Simulation summary

The reaction HfCl4 → HfCl3* + Cl* at a full inhibitor layer of aniline (bound by aniline → C6H6N* + H*; 2.7 per nm²), less one molecule per cell, on adsorbate-free amorphous Al2O3 (1.11 nm² periodic slab, gas held at 10 Pa) was studied in transition-state theory on optB88-vdW//r2SCAN+rVV10 (remark: not checked against measurements; one patch of a glass that a learned potential made; the product can fall back, so it assumes a further step that takes 1 s; with estimated vibrations), where its log10 of the net rate per site in s⁻¹, ignoring competing reactions (150 °C) equals -2.2, its log10 of the net rate per site in s⁻¹, ignoring competing reactions (250 °C) equals -1.7 and its log10 of the net rate per site in s⁻¹, ignoring competing reactions (350 °C) equals -1.5.
Within rev-vdW-DF2//r2SCAN+rVV10, the reaction C6H6N* + H* → aniline at a full inhibitor layer of aniline (bound by aniline + OH* → C6H6N* + H2O; 3.3 per nm²) on hydroxyl-covered hexagonal La2O3(0001) (OH coverage 10.0 nm⁻²) (1.20 nm² surface unit cell) (remark: r2SCAN+rVV10 missed its lab check on layers' densities and losses; other bonds change too; the slab has a lower form; the surface has many forms, and lower ones may exist) is found to have a reaction energy (to the separated products) of 1.20 eV and a desorption energy of the gaseous product of 0.83 eV.
Within transition-state theory on HSE06-D3(BJ)//r2SCAN+rVV10, H2 adsorbed on hydroxylated monoclinic ZrO2(-111), with 4.5 bridging OH per nm², carrying the product of O-H* + Ru(EtCp)(NC4H4) → O-Ru(EtCp)* + pyrrole (1.33 nm² surface unit cell) (remark: not checked against measurements; the precursor's own reaction is doubtful) is found to have a log10 of the rate constant of molecular desorption in s⁻¹ (150 °C) of 12.9.
The initial uptake of bis(cyclopentadienyl)ruthenium with no inhibitor on bare Ru(0001) against amorphous SiO2 having 4.1 F·nm⁻² (precursor pressure at the surface 10 Pa) was studied in transition-state theory on rev-vdW-DF2//r2SCAN+rVV10 (no better than guessing on published processes) (remark: this method missed its lab check on sticking probabilities; first steps on ideal surfaces, not a film's selectivity; one patch of a glass that a learned potential made; the limits are for a further step that takes 1 s or no time; the slab has a lower form; this approach missed its lab check on selectivity; uptake on Ru(0001) may be too high), where its lower limit of log10 of the uptake rate on Ru(0001) over that on fluorinated SiO2 (150 °C) equals 38.5, its lower limit of log10 of the uptake rate on Ru(0001) over that on fluorinated SiO2 (250 °C) equals 31.8, its lower limit of log10 of the uptake rate on Ru(0001) over that on fluorinated SiO2 (350 °C) equals 27.3, its upper limit of log10 of the uptake rate on Ru(0001) over that on fluorinated SiO2 (150 °C) equals 49.7, its upper limit of log10 of the uptake rate on Ru(0001) over that on fluorinated SiO2 (250 °C) equals 43.3 and its upper limit of log10 of the uptake rate on Ru(0001) over that on fluorinated SiO2 (350 °C) equals 38.9.
The reaction ZrCp(NMe2)3 → Zr(C5H5)(NMe2)2* + NMe2* (ZrCp(NMe2)3 = (cyclopentadienyl)tris(dimethylamido)zirconium) at a full inhibitor layer of butanethiol (bound by BuSH → C4H9S* + ½ H2; 5.6 per nm²) on bare TiN(100) surface (1.78 nm² surface unit cell) was studied in rev-vdW-DF2//r2SCAN+rVV10 (remark: not checked against measurements; a surface atom is drawn up, over an unknown barrier; from a constrained structure, not a true saddle; its electronic state is in doubt; the inhibitors move aside, over an unknown barrier; the reference layer relaxed to a lower form), where its transition-state energy (relative to the separated reactants) equals 5.97 eV, its activation barrier (from the adsorbed state) equals 6.45 eV and its shift of the transition-state energy by the inhibitor (inhibited less uninhibited surface, each at its best site) equals 7.10 eV.
The reaction [C4H10O3Si]H* + HfCp(NMe2)3 → [C4H10O3Si]Hf(C5H5)(NMe2)2* + HNMe2 (HfCp(NMe2)3 = (cyclopentadienyl)tris(dimethylamido)hafnium) at a full inhibitor layer of butyltrihydroxysilane (bound by Si(nBu)(OH)3 → SiC4H11O3* + ½ H2; 5.1 per nm²), less one molecule per cell, on bare Ru(0001) (1.57 nm² cell) was studied in r2SCAN+rVV10 (remark: not checked against measurements; a product has no bond to the surface, and might desorb; the reference layer relaxed to a lower form), where its reaction energy (from the separated reactants to the adsorbed products) equals 0.18 eV.
The reaction Co(C5H5)* + H2 → CoH(C5H5)* + H* (with that H on an atom that held the fragment) on methylated amorphous SiO2 (a model of SiOCH), with 2.8 Si-CH3 and 1.4 OH per nm², carrying the product of O-H* + CoCp2 → O-Co(C5H5)* + CpH (1.45 nm² periodic slab, gas held at 10 Pa) was studied in transition-state theory on r2SCAN+rVV10 (remark: not checked against measurements; a spin crossing wasn't calculated; one patch of a glass that a learned potential made; the precursor's own reaction is doubtful; the product can fall back, so it assumes a further step that takes 1 s; the slab may have a lower form; with estimated vibrations), where its log10 of the net rate per site in s⁻¹, ignoring competing reactions (150 °C) equals -15.6, its log10 of the net rate per site in s⁻¹, ignoring competing reactions (250 °C) equals -14.9, its log10 of the net rate per site in s⁻¹, ignoring competing reactions (350 °C) equals -14.4 and its log10 of the net rate per site in s⁻¹, ignoring competing reactions (450 °C) equals -14.0.
Within transition-state theory on r2SCAN+rVV10, the reaction [C3H7O]* + Hf(NMe2)4 → NMe2* + [C3H7O]Hf(NMe2)3 (Hf(NMe2)4 = tetrakis(dimethylamido)hafnium) at a full inhibitor layer of isopropanol (bound by iPrOH → C3H7O* + ½ H2; 3.4 per nm²), less one molecule per cell, on clean Cu(111) (1.48 nm² periodic slab, gas held at 10 Pa) (remark: not checked against measurements; with estimated vibrations) is found to have a Arrhenius activation energy of desorption of the gaseous product (250 °C) of 1.02 eV, a log10 of the prefactor of desorption of the gaseous product in s⁻¹ (250 °C) of 21.5 and a log10 of the rate constant of desorption of the gaseous product in s⁻¹ (250 °C) of 11.7.
Within r2SCAN+rVV10, the reaction O-H* + Hf(NMe2)4 → O-Hf(NMe2)3* + HNMe2 (Hf(NMe2)4 = tetrakis(dimethylamido)hafnium) at a full inhibitor layer of CF3C2H4SH (bound by CF3C2H4SH + OH* → C3H4SF3* + H2O; 3.3 per nm²) on a-HfO2 with an OH site density of 6.7 sites/nm² (1.19 nm² surface unit cell) (remark: not checked against measurements; one patch of a glass that a learned potential made) is found to have a reaction energy (from the separated reactants to the adsorbed products) of -0.54 eV.
The reaction [C5H7O2]* + Hf(MeCp)2Me2 → Me* + [C5H7O2]Hf(MeCp)2Me* (Hf(MeCp)2Me2 = dimethylbis(methylcyclopentadienyl)hafnium) at a full inhibitor layer of acetylacetone (enol) (bound by Hacac → C5H7O2* + ½ H2; 2.7 per nm²) on bare W(110) (1.48 nm² cell, gas at 10 Pa) was studied in transition-state theory on optB88-vdW//r2SCAN+rVV10 (remark: not checked against measurements; a higher saddle may lie on the way; an unconfirmed saddle; the product can fall back, so it assumes a further step that takes 1 s; with estimated vibrations), where its log10 of the net rate per site in s⁻¹, ignoring competing reactions (150 °C) equals -21.0, its log10 of the net rate per site in s⁻¹, ignoring competing reactions (250 °C) equals -17.6 and its log10 of the net rate per site in s⁻¹, ignoring competing reactions (350 °C) equals -16.6.
Within transition-state theory on HSE06-D3(BJ)//r2SCAN+rVV10, methoxo(methyl)bis(methylcyclopentadienyl)hafnium adsorbed on amorphous Si2N2O functionalized with NH2 at 1.7/nm², OH at 3.4/nm² and NH at 3.4/nm² (1.18 nm² surface unit cell) (remark: not checked against measurements; one patch of a glass that a learned potential made; the slab has a lower form) is found to have a Arrhenius activation energy of molecular desorption (250 °C) of 1.17 eV, a log10 of the rate constant of molecular desorption in s⁻¹ (150 °C) of 4.8, a log10 of the rate constant of molecular desorption in s⁻¹ (250 °C) of 7.5, a log10 of the rate constant of molecular desorption in s⁻¹ (350 °C) of 9.3 and a log10 of the rate constant of molecular desorption in s⁻¹ (450 °C) of 10.6.
The reaction Ru(dmbd)(CO)3 → C9H9O3Ru* + H* (by C-H scission; Ru(dmbd)(CO)3 = tricarbonyl(2,3-dimethylbutadiene)ruthenium) on bare TiC(100) (1.21 nm² cell) was studied in r2SCAN+rVV10 (remark: not checked against measurements), where its reaction energy (from the separated reactants to the adsorbed products, with the surface annealed) equals -1.21 eV.
The reaction O-H* + Ru(PhEt)(Et-chd) → O-Ru(Et-chd)(PhEt·H)* (Ru(PhEt)(Et-chd) = (1-ethyl-1,4-cyclohexadiene)(ethylbenzene)ruthenium) on a-MoO3 surface (4.1 OH nm⁻²) representing the native oxide of molybdenum (1.46 nm² surface unit cell) was studied in optB88-vdW//r2SCAN+rVV10 (remark: not checked against measurements; one patch of a glass that a learned potential made), where its reaction energy (from the separated reactants to the adsorbed products) equals -1.45 eV.
The reaction [C5H7O2]* + CoCp(CO)2 → [C5H7O2]Co(C5H5)(CO)* + CO (CoCp(CO)2 = dicarbonyl(cyclopentadienyl)cobalt) at a full inhibitor layer of acetylacetone (enol) (bound by Hacac → C5H7O2* + ½ H2; 2.7 per nm²), less one molecule per cell, on bare Co(0001) (1.47 nm² cell) was studied in optB88-vdW//r2SCAN+rVV10 (remark: not checked against measurements), where its reaction energy (from the separated reactants to the adsorbed products) equals -1.18 eV and its reaction energy (from the separated reactants to the separated products) equals 0.06 eV.
Bis(ethylbenzene)molybdenum adsorbed on a-InGaZnO4 with an OH site density of 6.9 sites/nm² (1.16 nm² surface unit cell) was studied in r2SCAN+rVV10 (remark: not checked against measurements; an electron probably moves on adsorption; one patch of a glass that a learned potential made; the slab has a lower form), where its molecular adsorption energy (negative if bound) equals -1.35 eV.
An inhibitor layer of butylphosphonic acid (bound by BuPO3H2 + OH* → PC4H10O3* + H2O) on model Ru native oxide: disordered RuO2 overlayer on Ru(0001), 3.8 OH per nm² (grafting density 0.6 molecules/nm², 1.57 nm² simulation cell) was studied in r2SCAN+rVV10 (remark: one patch of a glass that a learned potential made; sensitive to the site), where its work function equals 5.26 eV.
Within RPBE//r2SCAN+rVV10, the reaction C4H7O* + H2 → C4H8O + H* at a full inhibitor layer of butanoic acid (bound by nPrCOOH → C4H7O* + O* + ½ H2; 3.9 per nm²) on bare Mo(110) (1.54 nm² cell) (remark: r2SCAN+rVV10 missed its lab check on layers' densities and losses) is found to have a reaction energy (from the separated reactants to the adsorbed products) of -0.12 eV, a reaction energy (from the separated reactants to the separated products) of -0.16 eV, a reaction energy (from the separated reactants to the separated products, with the surface annealed) of -0.35 eV and a desorption energy of the gaseous product of -0.04 eV.
Within r2SCAN+rVV10, tricarbonyl(trimethylenemethane)ruthenium adsorbed on GaN(0001), with OH on three in four of the top Ga atoms and H2O on the rest (1.05 nm² cell) (remark: the polar slab has an unscreened field; the slab has a lower form) is found to have a change in the cell's dipole moment on adsorption (positive if its positive end points outward) of 0.11 e Å, a zero-point correction to the adsorption energy of 0.02 eV and a harmonic entropy of adsorption (250 °C, 1 bar) of -173 J/(mol K).
Within transition-state theory on rev-vdW-DF2//r2SCAN+rVV10, the reaction O-H* + HfCl4 → O-HfCl3* + HCl at a full inhibitor layer of 3-hexyne (bound by hexyne + H* → C6H11*; 2.7 per nm²), less one molecule per cell, on amorphous WO3 surface bearing 4.1 OH groups per square nanometer, a model of the native oxide on W metal (1.46 nm² periodic slab, gas held at 10 Pa) (remark: not checked against measurements; one patch of a glass that a learned potential made; with estimated vibrations) is found to have a log10 of the net rate per site in s⁻¹, ignoring competing reactions (150 °C) of 1.2, a log10 of the net rate per site in s⁻¹, ignoring competing reactions (250 °C) of 1.0 and a log10 of the net rate per site in s⁻¹, ignoring competing reactions (350 °C) of 0.9.
MoCl5 adsorbed on a full inhibitor layer of bis(dimethylamino)dimethylsilane (bound by SiMe2(NMe2)2 → SiC4H12N* + C2H6N*; 1.3 per nm²) on bare TaN(100) (cubic, distorted) (1.54 nm² surface unit cell) was studied in r2SCAN+rVV10 (remark: the ideal slab's distortion is peculiar to this cell), where its shortest distance from the molecule's Cl to the surface's Ta equals 2.42 Å, its height of the precursor's Mo above the undisturbed layer's top heavy atom equals -1.6 Å and its net Bader charge of the adsorbed molecule equals -1.85 e.
Within transition-state theory on ωB97M-V//r2SCAN+rVV10, the reaction [C2H4S2]H* + Ru(EtCp)2 → [C2H4S2]Ru(EtCp)* + EtCpH (Ru(EtCp)2 = bis(ethylcyclopentadienyl)ruthenium) at a full inhibitor layer of 1,2-ethanedithiol (bound by ethanedithiol + NH2* → C2H5S2* + NH3; 3.4 per nm²) on amorphous Si3N4 with 4.3×10¹⁴ cm⁻² NH2 and 4.3×10¹⁴ cm⁻² NH (1.16 nm² periodic slab, gas held at 10 Pa) (remark: not checked against measurements; crowded by its periodic images; its edge-sharing tetrahedra may be unusually reactive; one patch of a glass that a learned potential made; the reference layer relaxed to a lower form; the slab has a lower form; with estimated vibrations) is found to have a log10 of the net rate per site in s⁻¹, ignoring competing reactions (150 °C) of -16.1, a log10 of the net rate per site in s⁻¹, ignoring competing reactions (250 °C) of -13.1 and a log10 of the net rate per site in s⁻¹, ignoring competing reactions (350 °C) of -11.1.